First-principles data

With BEEF-vdW, we obtain for a neutral Sn-on-Pt antisite defect (site 1 of 2) in TiSnPt2Se8 (P3m1) (36-atom cell, from the pure elements) (remark: doubtful: it includes the strain energy of another functional's geometry) a formation enthalpy of 0.18 eV.
With HSE06, we obtain for a neutral Cd vacancy (site 4 of 4) in ordered Cd0.5Zn0.5Te (P1) (32-atom cell, from the pure elements) (remark: doubtful: it includes the strain energy of another functional's geometry) a formation enthalpy of 3.35 eV.
Calculations on a neutral S vacancy (next to 1 Cd and 3 Zn) in CdZn2S3 (Imm2) (30-atom cell, from the pure elements) with r2SCAN+D3(BJ)-ATM yield a formation enthalpy of 3.80 eV.
Calculations on a neutral Sn-on-Si antisite defect (site 2 of 5) in SnSi11 (C222) (48-atom cell, Si-rich) with HSE06 (remark: doubtful: it includes the strain energy of another functional's geometry) yield a formation enthalpy of -0.13 eV.
With PET-OMat-S+D3(BJ) (machine-learned potential), we obtain for a neutral Se vacancy in ordered MoSSe0.5Te0.5 (P-6m2) (36-atom cell, from the pure elements) a formation enthalpy of 3.15 eV.
Calculations on a neutral Ta interstitial in NaTaN2 (I-42d) (32-atom cell, from the pure elements) with r²SCAN yield a formation enthalpy of 4.13 eV.
Calculations on a neutral Nb vacancy (site 1 of 4) in Ta2Nb4C3 (Cm) (27-atom cell, from the pure elements) with r²SCAN yield a formation enthalpy of 4.95 eV.
With PBEsol, we obtain for a neutral Pb-on-Te antisite (site 1 of 2) in Pb3SSeTe (P3m1) (36-atom cell, from the pure elements) (remark: doubtful) a formation enthalpy of 2.30 eV.
With PBEsol, we obtain for a neutral S vacancy in Zn3STe2 (P6_3mc) (36-atom cell, from the pure elements) a formation enthalpy of 3.08 eV.
With r2SCAN+SOC, we obtain for a neutral Ga vacancy in Mg3Pd2AuGa3 (P-62m) (27-atom cell, from the pure elements) (remark: doubtful: it includes the strain energy of another functional's geometry) a formation enthalpy of 1.11 eV.
With HSE06, we obtain for a neutral Mg vacancy (next to 12 Mg) in Mg14CrGa (P-6m2) (32-atom cell, from the pure elements) (remark: doubtful: it includes the strain energy of another functional's geometry) a formation enthalpy of 0.78 eV.
Calculations on a neutral Ru vacancy (next to 6 Rh and 6 Ru) in Ru5Rh7 (P2/m) (24-atom cell, Ru-rich) with r2SCAN+rVV10 yield a formation enthalpy of 2.52 eV.
Calculations on a neutral O vacancy (6-fold site) in LaCuO3 (Imma) (40-atom cell, from the pure elements) with HSE06 (remark: doubtful: it includes the strain energy of another functional's geometry) yield a formation enthalpy of 0.02 eV.
Calculations on a neutral Zn vacancy in Ba3Mg4Zn4 (I-42m) (33-atom cell, from the pure elements) with PBEsol yield a formation enthalpy of 0.38 eV.
Calculations on a neutral Cu-on-Al antisite in Mo5CuAl2 (P-4m2) (32-atom cell, from the pure elements) with HSE06 (remark: doubtful: it includes the strain energy of another functional's geometry) yield a formation enthalpy of 1.48 eV.
Calculations on a neutral Al-on-Zn antisite in ZnAl (P4/nmm) (32-atom cell, Al-rich) with SevenNet-0 (machine-learned potential) yield a formation enthalpy of 0.07 eV.